Calculated properties

* disilazane adsorbed on bare Cu(111), molecularly adsorbed at 1.14 per nm²: r2SCAN+rVV10 deformation energy of the surface 0.13 eV, deformation energy of the adsorbate 2.14 eV, interaction energy of the deformed adsorbate and surface -3.51 eV, nonlocal dispersion term of the adsorption energy -0.57 eV
* Ge(NMe2)4 adsorbed on hydroxylated α-Al2O3(0001), with 15.3 bridging OH per nm², coverage 0.73 per nm², intact: r2SCAN+rVV10 deformation energy of the surface 0.04 eV, deformation energy of the adsorbate 0.19 eV, interaction energy of the deformed adsorbate and surface -1.21 eV, nonlocal dispersion term of the adsorption energy -0.65 eV
* PH3 on AlN(0001) with the top Al atoms 75% NH2- and 25% NH3-covered, molecularly adsorbed at 1.00 per nm²: r2SCAN+rVV10 (remark: the slab has an unscreened polarization field) deformation energy of the surface 0.00 eV, deformation energy of the adsorbate 0.00 eV, interaction energy of the deformed adsorbate and surface -0.22 eV, nonlocal dispersion term of the adsorption energy -0.12 eV, zero-point energy change on adsorption 0.04 eV, highest harmonic wavenumber of the adsorbate 2408 cm-1
* PhSH adsorbed on bare TiN(100), coverage 0.86 per nm², intact: r2SCAN+rVV10 deformation energy of the surface 0.07 eV, deformation energy of the adsorbate 0.01 eV, interaction energy of the deformed adsorbate and surface -1.28 eV, nonlocal dispersion term of the adsorption energy -0.58 eV
* TaCl5 on Si(100)(2×1) with a single OH and a single H on each dimer, the OH groups aligned on one side of the row, molecularly adsorbed at 0.85 per nm²: r2SCAN+rVV10 deformation energy of the surface 0.34 eV, deformation energy of the adsorbate 0.49 eV, interaction energy of the deformed adsorbate and surface -2.31 eV, nonlocal dispersion term of the adsorption energy -0.48 eV, zero-point energy change on adsorption 0.02 eV, highest harmonic wavenumber of the adsorbate 395 cm-1
* Sn(NMe2)4 adsorbed on bare Si0.5Ge0.5(100), with buckled dimers (p(2×2)), molecularly adsorbed at 0.82 per nm²: r2SCAN+rVV10 (remark: one random arrangement of the alloy; at best metastable, as a reacted form is lower in r2SCAN+rVV10) deformation energy of the surface 0.61 eV, deformation energy of the adsorbate 0.97 eV, interaction energy of the deformed adsorbate and surface -3.50 eV, nonlocal dispersion term of the adsorption energy -0.79 eV
* NH3/GaP(110) adsorption system with a bare substrate, molecularly adsorbed at 0.80 per nm²: r2SCAN+rVV10 deformation energy of the surface 0.20 eV, deformation energy of the adsorbate 0.01 eV, interaction energy of the deformed adsorbate and surface -1.68 eV, nonlocal dispersion term of the adsorption energy -0.13 eV, zero-point energy change on adsorption 0.12 eV, highest harmonic wavenumber of the adsorbate 3538 cm-1
* HfCl4 on β-Si3N4(0001) with 6.0 Si-H and 6.0 NH per nm², molecularly adsorbed at 0.67 per nm²: r2SCAN+rVV10 deformation energy of the surface 0.06 eV, deformation energy of the adsorbate 0.19 eV, interaction energy of the deformed adsorbate and surface -0.91 eV, nonlocal dispersion term of the adsorption energy -0.39 eV, zero-point energy change on adsorption 0.02 eV, highest harmonic wavenumber of the adsorbate 388 cm-1
* phenol adsorbed on Ru(0001), with a quarter layer of O in hcp hollows (2×2), molecularly adsorbed at 0.99 per nm²: r2SCAN+rVV10 deformation energy of the surface 1.37 eV, deformation energy of the adsorbate 0.81 eV, interaction energy of the deformed adsorbate and surface -3.42 eV, nonlocal dispersion term of the adsorption energy -0.80 eV
* TiF4 adsorbed on a free monolayer of MoS2, coverage 0.72 per nm², intact: r2SCAN+rVV10 deformation energy of the surface 0.00 eV, deformation energy of the adsorbate 0.04 eV, interaction energy of the deformed adsorbate and surface -0.38 eV, nonlocal dispersion term of the adsorption energy -0.22 eV, zero-point energy change on adsorption 0.01 eV, highest harmonic wavenumber of the adsorbate 782 cm-1
* SiH2I2 on O-precovered W(110) (half monolayer, threefold hollows, 2×1 periodicity), molecularly adsorbed at 0.88 per nm²: r2SCAN+rVV10 (remark: at best metastable, as a reacted form is lower in r2SCAN+rVV10) deformation energy of the surface 0.09 eV, deformation energy of the adsorbate 0.02 eV, interaction energy of the deformed adsorbate and surface -0.92 eV, nonlocal dispersion term of the adsorption energy -0.57 eV, zero-point energy change on adsorption 0.01 eV, highest harmonic wavenumber of the adsorbate 2286 cm-1
* aniline adsorbed on α-cristobalite SiO2(101) with 4.9 Si-CH3 per nm², coverage 0.61 per nm², intact: r2SCAN+rVV10 deformation energy of the surface 0.05 eV, deformation energy of the adsorbate 0.01 eV, interaction energy of the deformed adsorbate and surface -0.59 eV, nonlocal dispersion term of the adsorption energy -0.30 eV